Computed values

## Hg3AsPCl2 (P1)
HSE06+D3 results
mixing enthalpy with respect to P-1 Hg3As2Cl2 and P-1 Hg3P2Cl2: 4.535 meV atom⁻¹

## Al4Cu2NiRh (Amm2, no. 38), neutral rhodium monovacancy, 32-atom simulation cell
DFT-LDA results
DOS near EF (about ±0.4 eV): 0.292 states/eV per atom